Calculated properties

At the PBEsol on r²SCAN+rVV10 geometries level, a B1-MgO/B1-ZnO (001) superlattice (P4/nmm phase, stress-free 2/2 cation-layer sequence, a ≤ b along the pseudocubic axes) (remark: not checked against measurements) shows a mean Z*_aa(O) of -2.18 e, an avg. O Born effective charge (BEC, bb component) of -2.18 e and a mean cc component of the Born effective charge tensor of O of -2.16 e.
At the CCSD(T)//ωB97X-D3(BJ) level, the gas-phase silylation BBr3 + SiH2Cl2 → BBr2SiHCl2 + HBr (remark: not checked against measurements) shows a Δ_rH(298 K) of 73.8 kJ/mol.
At the DD-PBE0 on HSE06 geometries level, Al on Zr's site next to Ta on Zr's site in monoclinic ZrO2 [P21/c] (charge -1, spin 1/2, about C1 symmetry, nucleus: Ta with 7 O at 2.02 to 2.23 Å, part of the defect and with the most spin) (remark: transition-metal guests' couplings missed their lab check; much of the isotropic part may be the PAW potential's error; the PAW potential made test molecules' isotropic parts too large; the orbital term is left out, and may be large; the isotropic part lacks core polarization) shows an isotropic hyperfine coupling constant of ¹⁸¹Ta of -454 MHz.
According to PBE0-D3(BJ)//ωB97X-D3(BJ), the post-reaction complex of the abstraction Zn(C₂H₅)₂ + O → Zn(CH₃CH)(C₂H₅) + OH in the gas phase (triplet electronic state) (remark: not checked against measurements) has an enthalpy change from the free reactants at 298 K of -203.4 kJ/mol.
At the LAK on r²SCAN geometries level, a Zn atom (bonded to 4 O; 2.59 Å from the defect) at an O vacancy holding two H (charge 0; as two H on metals; the missing O was bonded to 3 In; nearest metals In at 1.9 Å, In at 2.3 Å, In at 2.4 Å, Zn at 3.2 Å and Zn at 3.3 Å) in amorphous oxide of In and Zn in the atomic ratio 1:1 (remark: such values missed their lab check; a learned potential made the glass; includes a lasting rearrangement of the glass) shows a ⁶⁷Zn NQCC (C_Q) of 15.0 MHz.
According to r²SCAN+rVV10, the clean GaN(101̄0) surface after uptake of 4.1 Cl atoms/nm² (simulation cell with a 0.99 nm² cross-section parallel to the surface) (remark: from a provisional projection) has a pre-modification mean ICOHP of the back bonds to N that survive, at surface Ga that becomes bonded to 1 added Cl of -6.69 eV and an avg. ICOHP (Ga–N back bonds, intact), after modification, surface Ga bound to 1 added Cl of -5.30 eV.
At the rev-vdW-DF2//r²SCAN+rVV10 level, the reaction N-InMe2* + N2H4 → N-InMe(NHNH2)* + CH4 (co-reactant's ligand exchange; following N-H* + InMe3 → N-InMe2* + CH4; the grafted In is bonded to one N and two NH2 of the surface) on β-Si₃N₄(0001) surface with 6.0 NH₂/nm² and 6.0 NH/nm² (calculated in a cell of 1.50 square nanometers) (remark: not checked against measurements; includes a rearrangement of the surface; other bonds change too) shows an energy of adsorption of the unreacted species (exothermic taken as negative) of -0.76 eV.
According to HSE06 hybrid DFT, interstitial H near the interface of Al2SiO5 on GaN(0001) (2.8 Å into the amorphous Al2SiO5 from interface 2, the N face, (000-1), of GaN against Al2SiO5, bonded to 1 O at charge +1, bonded to 1 Al at charge -1) (remark: one site in one model; its depth differs with its charge) has a net spin moment, q = -1 of 0.00 Bohr magnetons, a nearest-neighbour distance of the H atom (H–Al), q = -1 of 1.624 Å and a q_IAO(H), charge state -1 of -0.27 e.
At the r²SCAN+rVV10 level, polar Pca2₁ ZrO₂ containing Zn on 3.12% of cation sites together with compensating O-site vacancies on 1.56% of O sites ((001) film, equibiaxial strain 0%, one SQS realization (Zr₃₁ZnO₆₃), lowest unconstrained path found for polarization switching in 32 f.u.) (remark: not checked against measurements) shows a switching barrier E_b of 26.8 meV per formula unit.
At the transition-state theory on HSE06-D3(BJ)//r²SCAN+rVV10 level, the reaction O-SiH2(NHtBu)* + H2O → O-SiH2(OH)* + tBuNH2 (co-reactant's ligand exchange; following O-H* + SiH2(NHtBu)2 → O-SiH2(NHtBu)* + tBuNH2; the grafted Si is bonded to one O of the surface) on hydroxylated α-Al₂O₃(0001) slab carrying 15.3 bridging OH groups per square nanometre (calculated in a cell of 1.37 square nanometers) (remark: r2SCAN+rVV10 missed its lab check on barriers) shows a log10 of the reaction rate per free site (s⁻¹) from the gas phase at 1 Torr and 100 °C of -5.5, a log10 of the reaction rate per free site (s⁻¹) from the gas phase at 1 Torr and 200 °C of -4.0, a log10 of the reaction rate per free site (s⁻¹) from the gas phase at 1 Torr and 300 °C of -3.0, a log10 of the reaction rate per free site (s⁻¹) from the gas phase at 1 Torr and 400 °C of -2.3, a log_10 k(100 °C) for barrier crossing by the adsorbed reactant (k in s⁻¹) of -2.6 and a log_10 k(200 °C) for barrier crossing by the adsorbed reactant (k in s⁻¹) of 0.4.
At the r²SCAN+rVV10 level, the reaction HF(g) → F(surface) + 1/2 H2(g) on F-covered Rh(100) at a coverage of 10.5 F atoms/nm², starting from the clean surface (simulation cell with a 1.15 nm² cross-section parallel to the surface) (remark: this method missed its lab check; its electronic state is in doubt) shows an avg. reaction energy, zero to current coverage of -0.13 eV.
At the r2SCAN meta-GGA level, a Ga atom (bonded to 4 O; 2.59 Å from the defect) at interstitial H (charge +1; as a hydroxyl; nearest metals Ga at 2.4 Å, Ga at 2.6 Å, In at 2.7 Å, Ga at 2.8 Å and Ga at 3.0 Å) in amorphous In-Ga-Zn oxide (In:Ga:Zn = 2:3:1) (remark: such values missed their lab check; a learned potential made the glass) shows a gallium-71 quadrupolar coupling C_Q of 20.1 MHz and a quadrupolar asymmetry parameter η_Q of 0.81.
At the r²SCAN+rVV10 level, a C atom (in C4H12NO3Si; bonded to 3 H and N; one of 2 alike) of the adsorbed product of the step O-SiMe2(NMe2)* + O3 → O-SiMe(NMe2)(OOOMe)* (earlier: SiMe2(NMe2)2 binds at O-H and loses NMe2 as HNMe2) on α-cristobalite SiO2(101) with 4.9 single silanols per nm² (coverage 0.61 per nm²) (remark: the product may have lower forms) shows an internuclear distance of the carbon-hydrogen bond of 1.09 Å, an internuclear distance of the carbon-nitrogen bond of 1.47 Å and a z − z(top heavy atom of the adsorbate-free surface) of 1.7 Å.
At the PBEsol on HSE06 geometries level, a Ga(As)-Ga(As) pair in zinc blende GaAs [F4̄3m, cubic] (charge -1, spin 1/2, about C1 symmetry, nucleus: Ga with 4 Ga at 2.37 to 2.53 Å, part of the defect, 3.59 Å from the atom with the most spin) (remark: sensitive to the k-mesh; rough, as it's sensitive to the k-mesh; the isotropic part lacks core polarization) shows an isotropic hyperfine parameter a(⁶⁹Ga) of 2.59 MHz and a ⁶⁹Ga anisotropic hyperfine parameter b (A∥ = a + 2b) of 8.63 MHz.
According to DD-PBE0 on HSE06 geometries, a Zr(La)-N(O) pair in hexagonal La₂O₃ (charge +1, spin 1/2, on the O site with 6 La at a mean 2.73 Å, about C1 symmetry, nucleus: Zr with 5 O at 2.05 to 2.22 Å and 1 N at 2.34 Å, part of the defect, 2.34 Å from the atom with the most spin) (remark: this charge is never the stable one) has a quadrupole interaction constant eQV_zz/h for zirconium-91 of -48.2 MHz and a net unpaired spin inside the atomic Voronoi polyhedron of -0.013 electrons.
According to r²SCAN on HSE06 geometries, a Nᵢ-Zr(Al) pair in 2H-AlN (charge -1, spin 1/2, about C1 symmetry, nucleus: Al with 5 N at 1.93 to 2.01 Å, 3.76 Å from the atom with the most spin) (remark: this charge is never the stable one) has a quadrupole coupling constant C_Q(²⁷Al) of 1.96 MHz and a net unpaired spin inside the atomic Voronoi polyhedron of 0.017 electrons.
At the transition-state theory on PBEsol with r²SCAN+rVV10's prefactor level, Cu on Ru(0001)-supported pseudomorphic bilayer Al (one adatom) (remark: not checked against measurements; the adatom is metastable, as it's lower once it enters or rearranges the surface; the added element's arrangement is assumed; the prefactor is assumed, and may be tenfold off; only a scale, as the barrier is under 3 kT) shows a Γ_ex per path for adatom exchange with a surface atom at 25 °C of 2.4e+12 s⁻¹, a Γ_ex per path for adatom exchange with a surface atom at 100 °C of 2.4e+12 s⁻¹, a Γ_ex per path for adatom exchange with a surface atom at 250 °C of 2.5e+12 s⁻¹ and a Γ_ex per path for adatom exchange with a surface atom at 400 °C of 2.5e+12 s⁻¹.
At the HSE06 on r²SCAN geometries level, an In atom (with a share of the trapped electrons; neighbours O at 2.20, 2.22, 2.30, 2.41 and 2.42 Å; nearest metal In at 2.84 Å; 1.85 Å from the defect) at an O vacancy with one H 2.1 Å away (charge -1; as H on metal; the missing O was bonded to 3 In; the metals nearest to the vacant site are In at 1.6 Å, In at 1.8 Å, In at 2.1 Å, In at 3.6 Å and In at 3.8 Å) in amorphous In₂O₃ (remark: such values missed their lab check, which had only other elements; a learned potential made the glass; it may ionize in a larger cell; metals trap two of the electrons, and in HSE06 such forms are almost never as stable as charge +1) shows a C_Q(¹¹⁵In) of -318 MHz and a quadrupolar asymmetry parameter η_Q of 0.39.
According to PBEsol ΔSCF on HSE06 geometries, an O atom (bonded to 2 Si at 1.62 to 1.64 Å with an angle of 146°; 4.3 Å from the defect's centre; 0.5 Å into the amorphous SiO2 from the interface) at a Si vacancy with added 2 H (charge -1; spin moment 1 μB; 3.4 Å into the Si from the interface) in a stack of SiO₂-covered Si(001) (model #3) (remark: atoms' shifts narrowly missed their lab check; one small model of the interface; the mean of any spin-split line) has an O 1s core-electron binding energy shift (ΔCEBE), zeroed at the interior average of the amorphous SiO₂ film without the defect of -1.13 eV.
At the rev-vdW-DF2 level, an isolated Ru adatom on clean anatase TiO₂(101) (remark: the same calculation in r2SCAN+rVV10 missed its lab check on barriers; the search for paths was incomplete; a saddle lies slightly off the traced path; it lies within the top layers, so is no ordinary adatom; assumes that the spin changes freely along the path) shows a lowest-barrier direction's hop activation energy of 1.417 eV and an adatom migration barrier for hopping in the second most favourable direction of 1.865 eV.
According to r²SCAN+rVV10, polar orthorhombic (Pca21) Hf0.5Zr0.5O2 with La on 12.5% of the cation sites and compensating vacancies on 3.12% of the O sites ((111) film at +2% biaxial strain, one quasi-random Hf14Zr14La4O62 cell) (remark: the polar phase is strongly distorted) has an average Bader charge of La of 2.15 e.
According to ωB97M-V//r²SCAN+rVV10, the reaction Si-H* + Sb(OEt)3 → Si-Sb(OEt)2* + EtOH (ligand exchange on a hydrogen-ended surface) on silicon (100)-(2×1) surface, dimer dangling bonds each saturated by one H (cell cross-section 1.18 nm² parallel to the surface) (remark: not checked against measurements; includes a rearrangement after desorption) has a product desorption energy of -0.53 eV.
According to r2SCAN meta-GGA, the Cu-Pd compound CuPd [Pm3̄m, cubic] (tensile loading in the [100] direction, uniaxial stress state) (remark: not checked against measurements; approximate; only a few wavevectors were tested) has a true stress at the onset of the first instability (soft phonon mode) of 1.28 GPa and a nominal tensile strain at the onset of instability of 3.0 %.
At the RPBE//r²SCAN+rVV10 level, the reaction P(SiH3)3(g) → P(SiH3)2* + SiH3* (dissociative adsorption; the two halves go to facing atoms of two dimer rows) at whichever two nearby dimer atoms give the lowest path (bare Ge and bare Ge) on 2×1-reconstructed clean Ge(001) (cell cross-section 2.56 nm² parallel to the surface) (remark: r2SCAN+rVV10 missed its lab check on barriers) shows a forward reaction barrier from the adsorbed state of 0.30 eV, a transition-state energy relative to the separated reactants of 0.16 eV and a reverse barrier of 0.51 eV.